DFT results

an O vacancy near the interface of SiO2 on 4H-SiC(1-100), 5.5 Å into the amorphous SiO2 from interface 2, at a site bonded to 2 Si / TASK (remark: one site in one model; the same calculation in HSE06 missed its lab check) / E(+2/0) − EV in terms of the 4H-SiC valence band edge: 0.34 eV